Calculated properties

beta-WSi2, Be_Si center, 1 in 18 by r²SCAN+D3(BJ)-ATM => substitution energy -0.45 eV